Calculated properties

[HSE06-D3//r²SCAN+rVV10] C2H2 on fluorinated monoclinic HfO2(-111) with 18.3 F/nm², molecular adsorption, coverage 0.76 nm⁻² (remark: not checked against measurements; the surface is metastable, as it has a lower form): electronic adsorption energy ΔE_ads, exothermic negative = -0.40 eV
[r²SCAN molecular dynamics] (101) face of low-cristobalite SiO2 carrying 4.9 F atoms per nm², recoil ejection of F from the surface, kick 25° from the outward normal at a random open azimuth to the F atom, which has 1 F-Si bond to the surface and is outermost, 1.63 nm² cell at 0 K (remark: not checked against measurements): recoil energy threshold = 8.07 eV, recoil threshold in units of the frozen-atom removal energy = 1.14
[r²SCAN on HSE06 geometries] InGaZnO4 in P2/m, Ga-site Mn, Ga and Zn ordered in rows, charge +1, spin 3/2, about Cs symmetry, nucleus: O with 1 Mn at 1.78 Å and 2 Zn at 2.04 Å, 1.78 Å from the atom with the most spin (remark: in a test radical the isotropic part was over 25% off the all-electron value): isotropic hyperfine parameter a for ¹⁷O = -4.69 MHz, anisotropic part b of the ¹⁷O hyperfine interaction (A∥ = a_iso + 2b) = 7.06 MHz
[r²SCAN+rVV10//rev-vdW-DF2] dissociation step *CF3C(O)2CHC(CF3)O → *CHC(CF3)O + *CF3C(O)O on the (0001) facet of Ru (remark: not checked against measurements): ΔE_r (each adsorbed species calculated separately) = -0.66 eV
[rev-vdW-DF2] CH2NCH2/t-WSi2(112) (Si-terminated): shortest interfacial C–Si bond, adsorbate C to surface Si = 1.95 Å, shortest interfacial N–Si bond, adsorbate N to surface Si = 1.76 Å, adsorbate C–H bond length = 1.10 Å, adsorbate C–N bond length = 1.47 Å
[hybrid DFT (HSE06)] diamond cubic Si in Fd-3m, Zn on Si's site, net spin 1 μB at charge -1 and 0 μB at charge -2 (remark: this level is far from its measurements): (-1/-2) defect level above the top of the valence band = 0.64 eV, (-1/-2) defect level below the bottom of the conduction band = 0.49 eV; vs experimental value: Si (Fd-3m): defect level above the valence band = 0.31 eV (for Zn, double acceptor, lower level), defect level below the conduction band = 0.55 eV (for Zn, double acceptor)
[r²SCAN-D4/SMD//B3LYP-D4] NH3-induced splitting of the Si–N bond in a water-solvated silicon nitride cluster (Si(OH)3-NHSiH3), with 3 extra explicit water molecules and 1 M etchant, via an associative route (remark: this method missed its lab check; ωB97M-V's Si-N barriers are far below those from measured etch rates): Gibbs energy of activation at 25 °C taken as the largest increase from the reactants or any preceding minimum = 82.4 kJ/mol, log10 of the Eyring rate constant per bond (s⁻¹) at 25 °C and 1 M etchant = -1.7
[DFT (r2SCAN)] sapphire (Al2O3), Al-site C paired with O-site F, q = +2, point group C1: mean C–O distance (defect C to 3 O neighbours) = 1.299 Å, mean F–Al distance (defect F to 2 Al neighbours) = 1.862 Å, total spin moment m_spin = 0 Bohr magnetons